Simulation summary

1. ThVN$_{3}$ (Pnma): GGA-PBE magnetic moment 0.0 μB/atom
2. NaBiS$_{2}$ (I4$_{1}$/amd): GGA-PBE magnetic moment 0.0 μB/atom
3. Zn$_{3}$Ga$_{2}$Te$_{2}$O$_{12}$ (C2): GGA-PBE magnetic moment 0.0 μB/atom
4. Tl$_{4}$(OCN)Cl$_{3}$ (P4mm): r²SCAN magnetic moment 0.0 μB/atom